## Pd2AgSn2 [P-3m1]
AM05 results
DOS within ~0.2 eV of E<sub>F</sub>: 0.301 states/eV per atom

## PdRh<sub>2</sub>Pt [I-4m2]
r2SCAN+SOC results
atomic volume: 14 Å^3/atom

## CaC4Se4 [I41/amd]
r2SCAN+D3(BJ) results
remark: doubtful
mean clamped-ion dielectric constant: 6.936
zero-frequency electronic refractive index (directional average): 2.634

## K<sub>2</sub>TeO<sub>4</sub> [I4/mmm]
HSE06 results
crystallographic density D<sub>x</sub>: 4.294 g/cm³
nearest-neighbor distance averaged over all atoms: 2.140 Å
a: 3.940 Å
lattice constant c: 13.44 Å
avg. NN distance at the K site (9 neighbors): 2.837 Å

## CsYIn2I4Br2 [P1]
PBEsol results
mean clamped-ion dielectric constant: 4.457
zero-frequency electronic refractive index (directional average): 2.111

## calcite CaCO<sub>3</sub>, (10-10)-plane biaxial strain: +2.25%, cell clamped out of plane
PET-MAD-S 1.6 (machine-learned potential) results
energy difference ΔE with respect to the unstrained lattice: 6.833 meV atom⁻¹
mean in-plane normal stress in the tension-positive convention: 3.763 GPa

## Mo<sub>3</sub>AlGa<sub>2</sub>Sb<sub>3</sub> [Fmm2], (100)-plane biaxial strain: -2.4%, cell clamped out of plane
PBEsol results
lowest zone-center optical phonon frequency (negative if imaginary): 107.7 cm-1

## CaBi2 [P21/m], on the lattice of CaSb2
r2SCAN results
remark: doubtful: a control may not isolate what it is meant to, or may not be quite as described
lowest zone-center optical phonon frequency (negative if imaginary): 28.04 cm-1

## Ta3WSi2 [Fmm2]
PBEsol results
DOS within ~0.2 eV of E<sub>F</sub>: 0.733 states/eV per atom
orientationally averaged unscreened plasma frequency: 3.977 eV
(ρλ)_avg over directions: 12.47 10⁻¹⁶ Ω m²

## BaZnSi [P-6m2]
PET-OMat-S (machine-learned potential) results
Voigt–Reuss–Hill shear modulus: 28.06 GPa
E<sub>VRH</sub>: 68.91 GPa
elastic constant C<sub>11</sub>: 89.20 GPa
elastic constant C<sub>12</sub>: 24.34 GPa
elastic constant C<sub>13</sub>: 20.68 GPa
elastic constant C<sub>33</sub>: 72.38 GPa

## BeZn<sub>2</sub>CdTe<sub>4</sub> [P-42m], lattice parameters set to BeMgZn<sub>2</sub>Te<sub>4</sub> values
r2SCAN results
remark: without LO-TO splitting
highest-frequency Γ mode without LO–TO splitting: 406 cm-1

## RbGaF<sub>4</sub> [P4/mmm]
HSE06 results
remark: doubtful: two programs disagree under PBEsol
nearest-neighbor distance averaged over all atoms: 2.070 Å
lattice constant c: 6.402 Å